DFT results

formula & system & method & remark & O 1s BE shift from the substrate line (initial-state part only) [eV] \\
\hline
α-cristobalite SiO$_2$(101) surface with 4.9 single silanol groups per nm² & O atom (in C12H14O3Y; bonded to O and C; one of 2 alike) of the adsorbed product of the step O-Y(MeCp)2* + O3 → O-Y(MeCp)(MeCpO3)* (earlier: Y(MeCp)3 binds at O-H and loses MeCp as MeCpH), coverage 0.61 per nm² & r2SCAN ΔSCF on r2SCAN+rVV10 geometries & its lab check passed, but had no case like this; the product may have lower forms & 1.43 \\
(0001) face of hexagonal-phase La$_2$O$_3$ after hydroxylation, with OH at an areal density of 10.0 nm⁻² & surface O atom (bonded to 2 La, and to Si of the adsorbate; accepting an H bond from O; level with the adsorbate-free surface's top heavy atom) beside the adsorbed product of the step O-H* + SiH3(NiPr2) → O-SiH3* + HNiPr2, coverage 0.83 per nm² & r2SCAN ΔSCF on r2SCAN+rVV10 geometries & its lab check passed, but had no case like this; one of several forms of this termination; the surface is metastable, as it has a lower form; the substrate's O line converged slowly; the product may have lower forms & 1.01 \\